Simulation summary

* Tl$_3$Pb$_2$NpSe$_6$ in C2/m: r2SCAN+rVV10 valence-band separation E$_{v1}$ − E$_{v2}$ within the VBM spin channel 0.00 eV
* Sr2GeSe4 in Ama2: r2SCAN+rVV10 band-gap shift per unit pressure -35.7 meV/GPa, calculated change in band gap per unit volumetric strain 1.18 eV, calculated a$_V$ (lowest direct gap) 1.18 eV, bulk modulus −V(∂P/∂V) 33.0 GPa
* Co$_2$PdGe$_2$ in P4/mbm: r²SCAN net spin moment 0.00 μB/atom
* CsGd2Ag3Se5 in Cmcm: r2SCAN+rVV10 ΔE$_{hull}$ 0.0 meV atom⁻¹, cohesive energy (E$_{coh}$) 4.25 eV per atom, mass density 6.70 g/cm3